| crystal | space group | system | theory | remark | result |
|---|---|---|---|---|---|
| cubic diamond (C) | - | substitutional Be atom (Be_C), charge -1, spin 1/2, about C3v symmetry, nucleus: C with 3 C at 1.50 Å and 1 Be at 1.79 Å, with the most spin | r²SCAN on HSE06 geometries | in a test radical the isotropic part was over 25% off the all-electron value | isotropic ¹³C hyperfine coupling constant 122 MHz; dipolar ¹³C hyperfine coupling constant T (A∥ = a_iso + 2T) 48.6 MHz |
| 4H-SiC | - | defect pair of a Si-on-C antisite and As replacing Si (Si_C–As_Si), 4H polytype, charge 0, spin 1/2, on the hexagonal site of C and the quasi-cubic site of Si, about Cs symmetry, nucleus: C with 3 Si at 1.87 Å and 1 As at 1.98 Å, 1.98 Å from the atom with the most spin | HSE06 | this charge is never the stable one | isotropic ¹³C hyperfine coupling constant 98.4 MHz; dipolar ¹³C hyperfine coupling constant T (A∥ = a_iso + 2T) 10.0 MHz; spin density integrated over the atom's Voronoi cell 0.121 electrons; N_s↑ − N_s↓ in the atom's PAW sphere 0.015 electrons; local p-channel spin population (PAW-sphere projection) 0.056 electrons |
| Si2N2O | Cmc21 | defect pair of a N-on-O antisite and C replacing N (N_O–C_N), charge +1, spin 1/2, about C1 symmetry, nucleus: C with 1 N at 1.48 Å and 3 Si at 1.83 to 2.02 Å, part of the defect, 1.48 Å from the atom with the most spin | r²SCAN on HSE06 geometries | in a test radical the isotropic part was over 25% off the all-electron value | isotropic ¹³C hyperfine coupling constant 25.6 MHz; dipolar ¹³C hyperfine coupling constant T (A∥ = a_iso + 2T) 28.6 MHz |
| monoclinic HfO2 | P21/c | defect pair of In replacing Hf and C replacing O (In_Hf–C_O), charge 0, spin 1/2, on the O site with 3 Hf at a mean 2.08 Å, about C1 symmetry, nucleus: C with 1 O at 1.45 Å, 1 In at 2.10 Å and 1 Hf at 2.24 Å, part of the defect and with the most spin | r²SCAN on HSE06 geometries | in a test radical the isotropic part was over 25% off the all-electron value | isotropic ¹³C hyperfine coupling constant 174 MHz; dipolar ¹³C hyperfine coupling constant T (A∥ = a_iso + 2T) 69.9 MHz |
| ordered Hf0.5Zr0.5O2 | Pc | defect pair of Y replacing Zr and C replacing O (Y_Zr–C_O), polar orthorhombic phase, Hf and Zr in alternate (001) planes, charge +2, spin 1/2, on the O site with 2 Hf and 2 Zr at a mean 2.19 Å, about C1 symmetry, nucleus: C with 2 O at 1.38 to 1.39 Å, 1 Hf at 2.26 Å and 2 Zr at 2.34 to 2.75 Å, part of the defect and with the most spin | HSE06 | - | isotropic ¹³C hyperfine coupling constant 73.2 MHz; dipolar ¹³C hyperfine coupling constant T (A∥ = a_iso + 2T) 63.1 MHz; spin density integrated over the atom's Voronoi cell 0.564 electrons; N_s↑ − N_s↓ in the atom's PAW sphere 0.021 electrons; local p-channel spin population (PAW-sphere projection) 0.314 electrons |